DFT results

neutral Be atom interacting with a neutral Cl atom in vacuum, lowest electronic state found, spin-unrestricted
functional: scalar-relativistic r2SCAN
⟨S^2⟩ at 0.07 Å separation: 3.75
⟨S^2⟩ at 0.1 Å separation: 3.75
⟨S^2⟩ at 0.125 Å separation: 0.76
⟨S^2⟩ at 0.15 Å separation: 0.75
⟨S^2⟩ at 0.2 Å separation: 0.75
⟨S^2⟩ at 0.25 Å separation: 0.75

an isolated pair of neutral Mg and Si atoms, lowest electronic state found, spin-unrestricted
functional: scalar-relativistic r2SCAN
⟨S^2⟩ at 0.8 Å separation: 2.02
⟨S^2⟩ at 0.9 Å separation: 2.01
⟨S^2⟩ at 1 Å separation: 2.01
⟨S^2⟩ at 1.1 Å separation: 2.01
⟨S^2⟩ at 1.2 Å separation: 2.01
⟨S^2⟩ at 1.3 Å separation: 2.01

neutral Mg atom interacting with a neutral Fe atom in vacuum, lowest electronic state found, spin-unrestricted
functional: scalar-relativistic r2SCAN
⟨S^2⟩ at 1 Å separation: 2.01
⟨S^2⟩ at 1.1 Å separation: 2.02
⟨S^2⟩ at 1.2 Å separation: 2.04
⟨S^2⟩ at 1.3 Å separation: 2.04
⟨S^2⟩ at 1.4 Å separation: 2.06
⟨S^2⟩ at 1.5 Å separation: 6.07

an isolated pair of neutral S and Os atoms, lowest electronic state found, spin-unrestricted
functional: scalar-relativistic r2SCAN
⟨S^2⟩ at 0.7 Å separation: 2.01
⟨S^2⟩ at 0.8 Å separation: 2.01
⟨S^2⟩ at 0.9 Å separation: 2.02
⟨S^2⟩ at 1 Å separation: 2.01
⟨S^2⟩ at 1.1 Å separation: 2.01
⟨S^2⟩ at 1.2 Å separation: 0.00

neutral Ga atom interacting with a neutral Sr atom in vacuum, lowest electronic state found, spin-unrestricted
functional: scalar-relativistic r2SCAN
⟨S^2⟩ at 1.2 Å separation: 0.76
⟨S^2⟩ at 1.3 Å separation: 0.76
⟨S^2⟩ at 1.4 Å separation: 0.76
⟨S^2⟩ at 1.5 Å separation: 0.76
⟨S^2⟩ at 1.6 Å separation: 0.76
⟨S^2⟩ at 1.8 Å separation: 3.76

neutral Ru atom interacting with a neutral I atom in vacuum, lowest electronic state found, spin-unrestricted
functional: scalar-relativistic r2SCAN
⟨S^2⟩ at 1.4 Å separation: 0.76
⟨S^2⟩ at 1.5 Å separation: 0.76
⟨S^2⟩ at 1.6 Å separation: 3.77
⟨S^2⟩ at 1.8 Å separation: 3.77
⟨S^2⟩ at 2 Å separation: 3.77
⟨S^2⟩ at 2.2 Å separation: 3.77

neutral Be atom interacting with a neutral C atom in vacuum, lowest electronic state found, spin-unrestricted
functional: scalar-relativistic r2SCAN
⟨S^2⟩ at 0.25 Å separation: 0.00
⟨S^2⟩ at 0.3 Å separation: 0.00
⟨S^2⟩ at 0.35 Å separation: 0.00
⟨S^2⟩ at 0.4 Å separation: 0.00
⟨S^2⟩ at 0.45 Å separation: 0.00
⟨S^2⟩ at 0.5 Å separation: 0.00

neutral V atom interacting with a neutral Cu atom in vacuum, lowest electronic state found, spin-unrestricted
functional: scalar-relativistic r2SCAN
⟨S^2⟩ at 0.2 Å separation: 6.00
⟨S^2⟩ at 0.25 Å separation: 6.01
⟨S^2⟩ at 0.3 Å separation: 6.01
⟨S^2⟩ at 0.35 Å separation: 2.01
⟨S^2⟩ at 0.4 Å separation: 2.01
⟨S^2⟩ at 0.45 Å separation: 0.00

neutral H atom interacting with a neutral Hf atom in vacuum, lowest electronic state found, spin-unrestricted
functional: scalar-relativistic r2SCAN
⟨S^2⟩ at 1.3 Å separation: 1.21
⟨S^2⟩ at 1.4 Å separation: 1.25

an isolated pair of neutral Ga and Ba atoms, lowest electronic state found, spin-unrestricted
functional: scalar-relativistic r2SCAN
⟨S^2⟩ at 0.3 Å separation: 0.75
⟨S^2⟩ at 0.35 Å separation: 0.75
⟨S^2⟩ at 0.4 Å separation: 0.75
⟨S^2⟩ at 0.45 Å separation: 3.75
⟨S^2⟩ at 0.5 Å separation: 3.76
⟨S^2⟩ at 0.6 Å separation: 8.75

neutral Ne atom interacting with a neutral La atom in vacuum, lowest electronic state found, spin-unrestricted
functional: scalar-relativistic r2SCAN
⟨S^2⟩ at 0.5 Å separation: 3.76
⟨S^2⟩ at 0.6 Å separation: 3.76
⟨S^2⟩ at 0.7 Å separation: 0.76
⟨S^2⟩ at 0.8 Å separation: 1.11
⟨S^2⟩ at 0.9 Å separation: 1.34
⟨S^2⟩ at 1 Å separation: 1.43

neutral Na atom interacting with a neutral Se atom in vacuum, lowest electronic state found, spin-unrestricted
functional: scalar-relativistic r2SCAN
⟨S^2⟩ at 1.8 Å separation: 0.75
⟨S^2⟩ at 2 Å separation: 0.76
⟨S^2⟩ at 2.2 Å separation: 0.76

neutral Sr atom interacting with a neutral Bi atom in vacuum, lowest electronic state found, spin-unrestricted
functional: scalar-relativistic r2SCAN
⟨S^2⟩ at 1.4 Å separation: 0.75
⟨S^2⟩ at 1.5 Å separation: 0.75
⟨S^2⟩ at 1.6 Å separation: 0.75
⟨S^2⟩ at 1.8 Å separation: 0.75
⟨S^2⟩ at 2 Å separation: 0.76
⟨S^2⟩ at 2.2 Å separation: 0.76

neutral Co atom interacting with a neutral Bi atom in vacuum, lowest electronic state found, spin-unrestricted
functional: scalar-relativistic r2SCAN
⟨S^2⟩ at 0.8 Å separation: 2.01
⟨S^2⟩ at 0.9 Å separation: 2.01
⟨S^2⟩ at 1 Å separation: 2.01
⟨S^2⟩ at 1.1 Å separation: 2.04
⟨S^2⟩ at 1.2 Å separation: 2.07
⟨S^2⟩ at 1.3 Å separation: 2.10

neutral Ca atom interacting with a neutral Ti atom in vacuum, lowest electronic state found, spin-unrestricted
functional: scalar-relativistic r2SCAN
⟨S^2⟩ at 1.8 Å separation: 6.05
⟨S^2⟩ at 2 Å separation: 6.16
⟨S^2⟩ at 2.2 Å separation: 6.30
⟨S^2⟩ at 2.4 Å separation: 6.39

neutral Co atom interacting with a neutral Os atom in vacuum, lowest electronic state found, spin-unrestricted
functional: scalar-relativistic r2SCAN
⟨S^2⟩ at 0.8 Å separation: 3.82
⟨S^2⟩ at 0.9 Å separation: 3.86
⟨S^2⟩ at 1 Å separation: 3.88
⟨S^2⟩ at 1.1 Å separation: 0.76
⟨S^2⟩ at 1.2 Å separation: 0.76
⟨S^2⟩ at 1.3 Å separation: 0.76

neutral Ga atom interacting with a neutral Kr atom in vacuum, lowest electronic state found, spin-unrestricted
functional: scalar-relativistic r2SCAN
⟨S^2⟩ at 0.6 Å separation: 3.77
⟨S^2⟩ at 0.7 Å separation: 0.78
⟨S^2⟩ at 0.8 Å separation: 0.77
⟨S^2⟩ at 0.9 Å separation: 0.76
⟨S^2⟩ at 1 Å separation: 0.76
⟨S^2⟩ at 1.1 Å separation: 0.76

an isolated pair of neutral Sc and Au atoms, lowest electronic state found, spin-unrestricted
functional: scalar-relativistic r2SCAN
⟨S^2⟩ at 0.3 Å separation: 6.01
⟨S^2⟩ at 0.35 Å separation: 0.00
⟨S^2⟩ at 0.4 Å separation: 0.00
⟨S^2⟩ at 0.45 Å separation: 0.00
⟨S^2⟩ at 0.5 Å separation: 6.01
⟨S^2⟩ at 0.6 Å separation: 6.00

neutral Cr atom interacting with a neutral Tc atom in vacuum, lowest electronic state found, spin-unrestricted
functional: scalar-relativistic r2SCAN
⟨S^2⟩ at 0.25 Å separation: 0.75
⟨S^2⟩ at 0.3 Å separation: 0.77
⟨S^2⟩ at 0.35 Å separation: 0.75
⟨S^2⟩ at 0.4 Å separation: 0.76
⟨S^2⟩ at 0.45 Å separation: 0.78
⟨S^2⟩ at 0.5 Å separation: 3.76

an isolated pair of neutral Na and Au atoms, lowest electronic state found, spin-unrestricted
functional: scalar-relativistic r2SCAN
⟨S^2⟩ at 0.25 Å separation: 0.00
⟨S^2⟩ at 0.3 Å separation: 2.01
⟨S^2⟩ at 0.35 Å separation: 2.01
⟨S^2⟩ at 0.4 Å separation: 2.01
⟨S^2⟩ at 0.45 Å separation: 2.01
⟨S^2⟩ at 0.5 Å separation: 2.01

neutral V atom interacting with a neutral Au atom in vacuum, lowest electronic state found, spin-unrestricted
functional: scalar-relativistic r2SCAN
⟨S^2⟩ at 2.2 Å separation: 6.02

neutral Cu atom interacting with a neutral Cs atom in vacuum, lowest electronic state found, spin-unrestricted
functional: scalar-relativistic r2SCAN
⟨S^2⟩ at 2.4 Å separation: 0.00

neutral Y atom interacting with a neutral Ru atom in vacuum, lowest electronic state found, spin-unrestricted
functional: scalar-relativistic r2SCAN
⟨S^2⟩ at 0.3 Å separation: 0.76
⟨S^2⟩ at 0.35 Å separation: 0.75
⟨S^2⟩ at 0.4 Å separation: 1.76
⟨S^2⟩ at 0.45 Å separation: 3.75
⟨S^2⟩ at 0.5 Å separation: 0.75
⟨S^2⟩ at 0.6 Å separation: 0.76

neutral F atom interacting with a neutral Si atom in vacuum, lowest electronic state found, spin-unrestricted
functional: scalar-relativistic r2SCAN
⟨S^2⟩ at 0.35 Å separation: 0.77
⟨S^2⟩ at 0.4 Å separation: 0.77
⟨S^2⟩ at 0.45 Å separation: 0.77
⟨S^2⟩ at 0.5 Å separation: 0.76
⟨S^2⟩ at 0.6 Å separation: 0.76
⟨S^2⟩ at 0.7 Å separation: 3.75

neutral Pd atom interacting with a neutral Cs atom in vacuum, lowest electronic state found, spin-unrestricted
functional: scalar-relativistic r2SCAN
⟨S^2⟩ at 0.8 Å separation: 3.76
⟨S^2⟩ at 0.9 Å separation: 0.76
⟨S^2⟩ at 1 Å separation: 0.76
⟨S^2⟩ at 1.1 Å separation: 0.75
⟨S^2⟩ at 1.2 Å separation: 0.75
⟨S^2⟩ at 1.3 Å separation: 0.75

an isolated pair of neutral Be and Na atoms, lowest electronic state found, spin-unrestricted
functional: scalar-relativistic r2SCAN
⟨S^2⟩ at 0.25 Å separation: 3.75
⟨S^2⟩ at 0.3 Å separation: 3.75
⟨S^2⟩ at 0.35 Å separation: 3.75
⟨S^2⟩ at 0.4 Å separation: 0.75
⟨S^2⟩ at 0.45 Å separation: 0.75
⟨S^2⟩ at 0.5 Å separation: 0.75

an isolated pair of neutral H and Ti atoms, lowest electronic state found, spin-unrestricted
functional: scalar-relativistic r2SCAN
⟨S^2⟩ at 0.6 Å separation: 3.75
⟨S^2⟩ at 0.7 Å separation: 1.13
⟨S^2⟩ at 0.8 Å separation: 1.20
⟨S^2⟩ at 0.9 Å separation: 3.76
⟨S^2⟩ at 1 Å separation: 3.76
⟨S^2⟩ at 1.1 Å separation: 3.76

neutral Sn atom interacting with a neutral La atom in vacuum, lowest electronic state found, spin-unrestricted
functional: scalar-relativistic r2SCAN
⟨S^2⟩ at 2.4 Å separation: 0.77
⟨S^2⟩ at 2.6 Å separation: 0.79

neutral I atom interacting with a neutral Xe atom in vacuum, lowest electronic state found, spin-unrestricted
functional: scalar-relativistic r2SCAN
⟨S^2⟩ at 1.4 Å separation: 0.75
⟨S^2⟩ at 1.5 Å separation: 0.75
⟨S^2⟩ at 1.6 Å separation: 0.75
⟨S^2⟩ at 1.8 Å separation: 0.75
⟨S^2⟩ at 2 Å separation: 0.75
⟨S^2⟩ at 2.2 Å separation: 0.75

neutral B atom interacting with a neutral Fe atom in vacuum, lowest electronic state found, spin-unrestricted
functional: scalar-relativistic r2SCAN
⟨S^2⟩ at 0.1 Å separation: 0.75
⟨S^2⟩ at 0.125 Å separation: 0.75
⟨S^2⟩ at 0.15 Å separation: 0.75
⟨S^2⟩ at 0.2 Å separation: 0.75
⟨S^2⟩ at 0.25 Å separation: 0.75
⟨S^2⟩ at 0.3 Å separation: 0.75

neutral Ne atom interacting with a neutral Cd atom in vacuum, lowest electronic state found, spin-unrestricted
functional: scalar-relativistic r2SCAN
⟨S^2⟩ at 0.2 Å separation: 2.02
⟨S^2⟩ at 0.25 Å separation: 2.01
⟨S^2⟩ at 0.3 Å separation: 2.01
⟨S^2⟩ at 0.35 Å separation: 2.01
⟨S^2⟩ at 0.4 Å separation: 2.06
⟨S^2⟩ at 0.45 Å separation: 2.07

an isolated pair of neutral H and Mg atoms, lowest electronic state found, spin-unrestricted
functional: scalar-relativistic r2SCAN
⟨S^2⟩ at 0.05 Å separation: 0.76
⟨S^2⟩ at 0.07 Å separation: 0.76
⟨S^2⟩ at 0.1 Å separation: 0.76
⟨S^2⟩ at 0.125 Å separation: 0.76
⟨S^2⟩ at 0.15 Å separation: 0.76
⟨S^2⟩ at 0.2 Å separation: 0.76